When the band of the Hf-Cl stretch of Cl bonded to Hf (mixed with the motion of the slab's own bonds; 3 modes per cell) at the reacting site after the step Al-O-H* + HfCl4 → Al-O-HfCl3* + HCl (earlier: AlMe3 monomer binds at O-H and loses Me as CH4, then H2O replaces the grafted group's Me with OH, releasing CH4 (twice)) on α-cristobalite SiO2(101) with 4.9 single silanols per nm² (1.6 nm² cell) is calculated with rev-vdW-DF2 (remark: not checked against measurements; the product may have lower forms; less sure, as it couples to atoms that were held), the infrared intensity (per cell, field normal to the surface) is 14 km/mol.
When the band of the bend of SiH bonded to three Si (4 modes per cell) beside the reacting site before the step PH3(g) → PH2* + H* (at two bonded surface atoms (bare Ge and bare Ge)) on otherwise H-covered Si(110) (1.3 nm² cell) is calculated with r2SCAN+rVV10 (remark: not checked against measurements), the infrared intensity (per cell, field normal to the surface) is 1.8 km/mol.
We ran GGA-PBEsol on the band of the rock of NH2 bonded to Si (5 modes per cell) at the reacting site before the step N-H* + Hf(NEtMe)4 → N-Hf(NEtMe)3* + HNEtMe on β-Si3N4(0001) functionalized with NH2 at 6.0/nm² and NH at 6.0/nm² (1.5 nm² per periodic cell) (remark: not checked against measurements; rough, from few k-points) and found that its infrared intensity (per cell, summed over both in-plane directions) is 720 km/mol.